- H-transfer step from adsorbed Rh(CH2CHCH2)3 to the Rh(111) surface, Rh(CH2CHCH2)3* → Rh(CH2CHCH2)2(CH2CHCH)* + H*: RPBE//rev-vdW-DF2 (remark: this method puts whole depositions too far uphill) surface reaction energy ΔE, each adsorbate in its own cell -1.37 eV
- F-transfer step from adsorbed SiF2 to the Ir(100) surface, SiF2* → SiF* + F*: RPBE//rev-vdW-DF2 (remark: not checked against measurements) surface reaction energy ΔE, each adsorbate in its own cell 0.41 eV
- CH3OH* → CH3* + OH* on CH2CHCHCH2/Ru(0001) (CH2CHCHCH2 precoverage = 2.0 nm⁻²), supercell area of 1.02 nm²: optB88-vdW//rev-vdW-DF2 (remark: not checked against measurements) surface reaction energy ΔE, each adsorbate in its own cell -0.74 eV